DFT results

Formula, Symmetry, System, Method, Result
Hf2TaMn3, R-3m, -, LDA, density of states within about 0.2 eV of the Fermi energy 1.010 states/eV per atom; spin polarization near EF 31.35 %; maximum spin magnetic moment on a single atom 0.806 μB
Nb9AsO25, P4/n, -1.5% uniaxial strain parallel to [110], HSE06, calculated minimum direct band gap 3.903 eV; direction-averaged hole mass mh (harmonic mean) 3.742 m_0; E_strained − E_unstrained 2.169 meV atom⁻¹; uniaxial stress σ (positive in tension) -3.451 GPa